- MnGa2Se4 (I-4, No. 82), Ge at the Ga position (site 2 of 2), 25% Ge doping: r2SCAN total spin moment per cell 9.083 Bohr magnetons, maximum spin magnetic moment on a single atom 4.364 Bohr magnetons
- RuIr8 (I4/mmm, No. 139), (110) facet, 17.2-Å-thick slab: r2SCAN mean density of states in a window of roughly ±0.2 eV centred on E_F 0.871 states/eV per atom
- Sr6TiO8 (Fm-3m, No. 225), K at the Sr position, on 1 of 12 sublattice sites: PBEsol (remark: doubtful) total spin moment per cell 0.998 Bohr magnetons
- WPt2, (010) film, ~8 Å thick, outermost Pt replaced by Au: MS0 work function 5.18 eV
- Sc4Hf3TaN8 (R-3m, No. 166): r2SCAN cell length a 6.338 Å, unit-cell edge length c 15.58 Å
- ordered ZrSe0.5S0.5 (Pc, No. 7): r²SCAN+SOC heat of formation -1.68 eV/atom
- MgAgCl3 (R-3, No. 148): r2SCAN (remark: doubtful) hole effective mass m_h* harmonically averaged over directions 2.364 m_e
- MnSbTe (P3m1, No. 156), sheet, 3L: r²SCAN+rVV10 magnetic moment 0.98 μB per atom
- Y8P3S4 (C2/m, No. 12), neutral P vacancy (site 2 of 2), 30-atom simulation cell, with respect to the elemental phases: PET-OMat-S (machine-learned potential) E_f 3.60 eV
- PtTe5 (P2/m, No. 10), (100) facet, 10.2-Å-thick slab: PBEsol surface energy γ 0.30 J/m2
- TaSe3 (P21/m), Au substituting for Ta (site 1 of 2), 1 in 12: HSE06 mean density of states in a window of roughly ±0.4 eV centred on E_F 0.169 states/eV per atom
- Cs2ThI6 (P-3m1, No. 164), (0001) facet, 6.8-Å-thick slab: MACE-MPA-0 (machine-learned potential) surface energy γ 0.02 J/m2